First-principles data

transition-state theory on HSE06-D3(BJ)//r2SCAN+rVV10 predicts that the etch step (*O)3Si(OH) + H2O(g) → (*O)2Si(OH)2 + *OH (H2O breaking the Si-O back bond) on amorphous SiO2 with 2.1 OSiMe3 and 2.1 OH per nm² (at the Si that starts bonded to O at 1.60, O at 1.61, O at 1.62 and O at 1.65 Å, whose 1.65 Å bond breaks, 1.45 nm² cell) (remark: r2SCAN+rVV10 missed its lab check on barriers; a higher saddle may lie on the way; one patch of a glass that a learned potential made; one site of one small amorphous model) has a base-10 logarithm of the reaction rate in s⁻¹ per unoccupied site, starting from the gaseous reactant at 1 Torr and 25 °C of -16.7, a base-10 logarithm of the reaction rate in s⁻¹ per unoccupied site, starting from the gaseous reactant at 1 Torr and 250 °C of -8.7, a base-10 logarithm of the reaction rate in s⁻¹ per unoccupied site, starting from the gaseous reactant at 1 Torr and 600 °C of -4.4, a log10 k (k in s⁻¹, reaction from the adsorbed state, 25 °C) of -13.5, a log10 k (k in s⁻¹, reaction from the adsorbed state, 250 °C) of -2.6 and a log10 k (k in s⁻¹, reaction from the adsorbed state, 600 °C) of 3.2.

scalar-relativistic r2SCAN predicts that a pair of neutral Zn and Bi atoms in vacuum (lowest state found, positive when the dipole vector (− to +) points toward Bi) has an electric dipole moment at an internuclear distance of 2.4 Å of 0.58 D, an electric dipole moment at an internuclear distance of 2.6 Å of 0.34 D and an electric dipole moment at an internuclear distance of 2.8 Å of 0.14 D.